formula; space group; case; functional; remark; isotropic ¹⁷⁷Hf hyperfine coupling a [MHz]; axial ¹⁷⁷Hf hyperfine coupling b (A∥ = a + 2b) [MHz]
monoclinic HfO2; P21/c, monoclinic; Ti–Ca defect pair (Ti_Hf–Ca_Hf), charge -1, spin 1/2, about C1 symmetry, nucleus: Hf with 7 O at 2.02 to 2.28 Å, 2.15 Å from the atom with the most spin; DD-PBE0 on HSE06 geometries; "this charge is never the stable one; the isotropic part lacks core polarization"; -9.15; 1.00